First-principles data

Task: estimate the r²SCAN result for F at the coincidence interface of Ir(111) with β-Si3N4(0001) (most stable site, one solute atom per 1.60 nm², matched at 25:3 surface cells, rotated by 30°, Si3N4 strained by 3.2% and 3.2%) (remark: an idealized interface, with no sites tried inside the Si3N4).
Answer: minimum F-Ir distance from the solute 2.27 Å